intermetallic CaAg3Zn2 in Cmmm was studied in r2SCAN, where its intrinsic resistivity at 300 K equals 10.8 μΩ·cm.
Within HSE06+D3(BJ), BrHOTh in R-3m is found to have a bulk modulus B of 56 GPa.
Within SevenNet-0 (machine-learned potential), intermetallic Re2CoSn3 in Cmmm is found to have a V/N of 20.0 A^3/atom.
Within MACE-MPA-0 (machine-learned potential), sodium cadmium gallium oxide (NaCd2GaO4) in I-42m (on the lattice of AgCd2GaO4) is found to have a lowest optical phonon frequency at Γ (imaginary shown as negative) of 90.32 cm^-1.
intermetallic Ag3Ga in Pm-3m (+0.8% biaxial strain in the (111) plane) was studied in PET-OMat-S (machine-learned potential), where its lowest optical phonon frequency at Γ (imaginary shown as negative) equals 74.49 cm^-1.
intermetallic FeIr3 in P2/m was studied in HSE06, where its calculated energy band gap equals 0.00 eV.
Within HSE06, Cd3In3P3Se2S in Cm (at 1.5 GPa) is found to have a lowest optical phonon frequency at Γ (imaginary shown as negative) of 45.18 cm^-1.
CaPdNiP2 in I-4m2 (+2.4% uniaxial strain along [001]) was studied in PBEsol, where its V/N equals 15.2 A^3/atom.